Computed values

We ran r2SCAN shifted to the HSE06 gap on orthorhombic PbAl₂S₄ [No. 66] and found that its direct absorption onset at α = 1 μm⁻¹ is 3.76 eV, its computed absorption threshold measured from the band-gap energy is 0.27 eV, its direct absorption onset at α = 10 μm⁻¹ is 3.93 eV, its direct-transition absorption coefficient α(589 nm) is 0.00 per μm and its η_max of an ideal 0.5 μm thick solar cell (direct transitions only) is 0.5 %.
We ran r2SCAN+U shifted to the HSE06 gap on monoclinic CuNiO₂ [No. 12] and found that its direct absorption onset at α = 1 μm⁻¹ is 3.61 eV, its computed absorption threshold measured from the band-gap energy is 0.59 eV, its direct absorption onset at α = 10 μm⁻¹ is 3.66 eV, its direct-transition absorption coefficient α(589 nm) is 0.00 per μm and its η_max of an ideal 0.5 μm thick solar cell (direct transitions only) is 0.7 %.
When monoclinic Li₂Mg₃NpS₆ [No. 12] is calculated with r2SCAN shifted to the HSE06 gap, the direct absorption onset at α = 1 μm⁻¹ is 3.02 eV, the computed absorption threshold measured from the band-gap energy is 0.12 eV, the direct absorption onset at α = 10 μm⁻¹ is 3.62 eV, the direct-transition absorption coefficient α(589 nm) is 0.00 per μm and the η_max of an ideal 0.5 μm thick solar cell (direct transitions only) is 3.9 %.
When monoclinic Rb₂KPb₂F₇ [No. 12] is calculated with r2SCAN shifted to the HSE06 gap, the direct absorption onset at α = 1 μm⁻¹ is 5.74 eV, the computed absorption threshold measured from the band-gap energy is 0.84 eV, the direct absorption onset at α = 10 μm⁻¹ is 5.80 eV, the direct-transition absorption coefficient α(589 nm) is 0.00 per μm and the η_max of an ideal 0.5 μm thick solar cell (direct transitions only) is 0.0 %.
We ran r2SCAN shifted to the HSE06 gap on rhombohedral Rb₂TiTeO₆ [No. 146] and found that its direct absorption onset at α = 1 μm⁻¹ is 4.23 eV, its computed absorption threshold measured from the band-gap energy is 0.32 eV, its direct absorption onset at α = 10 μm⁻¹ is 5.03 eV, its direct-transition absorption coefficient α(589 nm) is 0.00 per μm and its η_max of an ideal 0.5 μm thick solar cell (direct transitions only) is 0.0 %.
When orthorhombic ThBrCl₃ [No. 63] is calculated with r2SCAN+rVV10 shifted to the HSE06 gap, the direct absorption onset at α = 1 μm⁻¹ is 4.39 eV, the computed absorption threshold measured from the band-gap energy is 0.17 eV, the direct absorption onset at α = 10 μm⁻¹ is 4.63 eV, the direct-transition absorption coefficient α(589 nm) is 0.00 per μm and the η_max of an ideal 0.5 μm thick solar cell (direct transitions only) is 0.0 %.
When C7H6BNO2 [Fdd2] is calculated with r2SCAN+rVV10 shifted to the HSE06 gap, the direct absorption onset at α = 1 μm⁻¹ is 4.52 eV, the computed absorption threshold measured from the band-gap energy is 0.02 eV, the direct absorption onset at α = 10 μm⁻¹ is 4.52 eV, the direct-transition absorption coefficient α(589 nm) is 0.00 per μm and the η_max of an ideal 0.5 μm thick solar cell (direct transitions only) is 0.0 %.
When orthorhombic CsTbZnTeSe₂ [No. 63] is calculated with r2SCAN+rVV10 shifted to the HSE06 gap (remark: 4f levels left out), the direct absorption onset at α = 1 μm⁻¹ is 3.19 eV, the computed absorption threshold measured from the band-gap energy is 0.53 eV, the direct absorption onset at α = 10 μm⁻¹ is 3.59 eV, the direct-transition absorption coefficient α(589 nm) is 0.00 per μm and the η_max of an ideal 0.5 μm thick solar cell (direct transitions only) is 3.8 %.
We ran r2SCAN shifted to the HSE06 gap on monoclinic Pr₄(SeO₃)₂(SeO₄)F₆ [No. 15] (remark: 4f levels left out) and found that its direct absorption onset at α = 1 μm⁻¹ is 6.04 eV, its computed absorption threshold measured from the band-gap energy is 0.17 eV, its direct absorption onset at α = 10 μm⁻¹ is 6.66 eV, its direct-transition absorption coefficient α(589 nm) is 0.00 per μm and its η_max of an ideal 0.5 μm thick solar cell (direct transitions only) is 0.0 %.
When CsPaTeO6 [Imma] is calculated with r2SCAN shifted to the HSE06 gap, the direct absorption onset at α = 1 μm⁻¹ is 4.56 eV, the computed absorption threshold measured from the band-gap energy is 0.56 eV, the direct absorption onset at α = 10 μm⁻¹ is 5.29 eV, the direct-transition absorption coefficient α(589 nm) is 0.00 per μm and the η_max of an ideal 0.5 μm thick solar cell (direct transitions only) is 0.0 %.
When orthorhombic BaMnF₄ [No. 36] is calculated with r2SCAN+U shifted to the HSE06 gap, the direct absorption onset at α = 1 μm⁻¹ is 6.43 eV, the computed absorption threshold measured from the band-gap energy is 1.17 eV, the direct absorption onset at α = 10 μm⁻¹ is 7.35 eV, the direct-transition absorption coefficient α(589 nm) is 0.00 per μm and the η_max of an ideal 0.5 μm thick solar cell (direct transitions only) is 0.0 %.
We ran r2SCAN shifted to the HSE06 gap on CsIn3F10 [Pmma] and found that its direct absorption onset at α = 1 μm⁻¹ is 6.41 eV, its computed absorption threshold measured from the band-gap energy is 0.34 eV, its direct absorption onset at α = 10 μm⁻¹ is 7.39 eV, its direct-transition absorption coefficient α(589 nm) is 0.00 per μm and its η_max of an ideal 0.5 μm thick solar cell (direct transitions only) is 0.0 %.
When orthorhombic CmSi₃N₅ [No. 19] is calculated with r2SCAN shifted to the HSE06 gap, the direct absorption onset at α = 1 μm⁻¹ is 4.94 eV, the computed absorption threshold measured from the band-gap energy is 0.10 eV, the direct absorption onset at α = 10 μm⁻¹ is 5.24 eV, the direct-transition absorption coefficient α(589 nm) is 0.00 per μm and the η_max of an ideal 0.5 μm thick solar cell (direct transitions only) is 0.0 %.
When tetragonal MnF₂ [No. 137] is calculated with r2SCAN+U shifted to the HSE06 gap, the direct absorption onset at α = 1 μm⁻¹ is 6.26 eV, the computed absorption threshold measured from the band-gap energy is 1.03 eV, the direct absorption onset at α = 10 μm⁻¹ is 7.26 eV, the direct-transition absorption coefficient α(589 nm) is 0.00 per μm and the η_max of an ideal 0.5 μm thick solar cell (direct transitions only) is 0.0 %.
We ran r2SCAN shifted to the HSE06 gap on orthorhombic Mo₂O₃(PO₄)₂ [No. 62] and found that its direct absorption onset at α = 1 μm⁻¹ is 3.19 eV, its computed absorption threshold measured from the band-gap energy is 0.11 eV, its direct absorption onset at α = 10 μm⁻¹ is 3.39 eV, its direct-transition absorption coefficient α(589 nm) is 0.00 per μm and its η_max of an ideal 0.5 μm thick solar cell (direct transitions only) is 2.7 %.
When NASICON-type RbZr₂(PO₄)₃ is calculated with r2SCAN shifted to the HSE06 gap, the direct absorption onset at α = 1 μm⁻¹ is 6.48 eV, the computed absorption threshold measured from the band-gap energy is 0.15 eV, the direct absorption onset at α = 10 μm⁻¹ is 6.60 eV, the direct-transition absorption coefficient α(589 nm) is 0.00 per μm and the η_max of an ideal 0.5 μm thick solar cell (direct transitions only) is 0.0 %.